| Crystal | Space group | Case | Functional | Remark | Result |
|---|---|---|---|---|---|
| hexagonal Ga3PAs2 | P63mc, hexagonal | - | DFT (r2SCAN) | - | length of lattice vector a 3.942 Å; lattice constant c 19.52 Å; ρ_calc 4.931 g cm⁻³; ⟨d_NN⟩ 2.406 Å |
| rhombohedral Na4BaSb2 | R-3m, rhombohedral | - | DFT (PBEsol) | - | Debye temperature (elastic) 217.4 K |
| tetragonal HgSnS2 | P4/mmm, tetragonal | - | r²SCAN+rVV10 | - | calculated E_g 0.00 eV |
| monoclinic ScBiS2 | C2/c, monoclinic | - | DFT (LDA) | - | density of states within about 0.2 eV of the Fermi energy 0.136 states/eV per atom |
| orthorhombic NbCuZn2 | Cmmm, orthorhombic | - | r²SCAN+SOC | - | calculated E_g 0.00 eV |
| tetragonal Al2SiS | I-42d, tetragonal | +2% uniaxial deformation along [100] | MS2 | - | calculated smallest direct gap 1.833 eV |
| tetragonal AlLaSn | I4/mmm, tetragonal | - | DFT (PBEsol) | - | ΔH_f -0.59 eV/atom |
| Ta2S5 | C2/c | - | DFT (r2SCAN) | - | cell volume per atom 21.9 Å³ per atom |
| LiScAlBiO6 | R3 | -1.5% uniaxial strain along [1-100] | DFT (PBEsol) | - | strain energy 1.428 meV atom⁻¹; uniaxial stress (+ tensile, − compressive) -2.798 GPa |
| triclinic Hg6S2Te3Se | P1, triclinic | - | DFT (PBEsol) | - | G_VRH 13.97 GPa; E_VRH 38.21 GPa; highest Gamma-point phonon wavenumber of the calculated cell 255.3 cm⁻¹; energy of mixing ΔE_mix (reference states: Hg3SSe2 and Hg3STe2, both in space group Cmc21) 2.925 meV atom⁻¹; polycrystalline Poisson's ratio ν (Hill average) 0.367; polycrystalline longitudinal elastic wave velocity v_l 2.903 km/s |
| Ta2Co | I4/mcm | - | PBEsol+DMFT | - | highest long-lived on-site d-electron moment in the paramagnetic (PM) phase 0.040 μ_B; largest instantaneous d-shell moment m_inst 1.434 μ_B; quasiparticle mass renormalization 1.076 |
| trigonal CsKSbF6 | P3m1, trigonal | keeping the CsKBiF6 lattice | hybrid DFT (HSE06) | without LO-TO splitting | maximum zone-center phonon frequency (no LO-TO splitting) 500 cm⁻¹ |
| tetragonal Ta5Pd2 | I4/mmm, tetragonal | - | EAM (force field) | without LO-TO splitting | maximum zone-center phonon frequency (no LO-TO splitting) 158 cm⁻¹ |
| orthorhombic HfZrSi | Ima2, orthorhombic | - | PET-OMat-S (machine-learned potential) | - | cell volume per atom 19.1 Å³ per atom |
| orthorhombic Ba4BiSbO8 | Cmmm, orthorhombic | - | evGW0@PBEsol | - | calculated E_g 2.95 eV |
| rhombohedral La2TeS | R-3m, rhombohedral | - | DFT (PBEsol) | doubtful | c-axis unscreened plasma energy 1.272 eV; ρλ along the c-axis 120.5 10⁻¹⁶ Ω m² |
| hexagonal Ru2Co | P63/mmc, hexagonal | keeping the Fe2Co lattice | DFT (PBEsol) | - | net magnetic moment μ 0.25 μB per atom |
| trigonal HfZr3Ti2N6 | P-3m1, trigonal | - | r²SCAN+SOC | - | density of states within about 0.4 eV of the Fermi energy 0.360 states/eV per atom |
| tetragonal MgZnSSe | P4/mmm, tetragonal | - | DFT (r2SCAN) | - | cell volume per atom 18.3 Å³ per atom |
| beta-ErH2 | - | +2% isotropic strain within the (110) plane | hybrid DFT (HSE06) | - | calculated E_g 0.00 eV |
| Ca2HgZnTe4 | R3m | - | hybrid DFT (HSE06) | - | cell volume per atom 37.8 Å³ per atom |
| rhombohedral ZnGa2Se2 | R-3m, rhombohedral | - | DFT (LDA) | doubtful: the gap is so narrow that the bands may be inverted | CBM effective mass 0.21 m0 |
| CdB2SiO6 | R-3 | - | hybrid DFT (HSE06) | - | ΔH_f -2.32 eV/atom |
| HgS | C2 | - | MACE-MPA-0+D3(BJ) (machine-learned potential) | - | highest Gamma-point phonon wavenumber of the calculated cell 330.9 cm⁻¹ |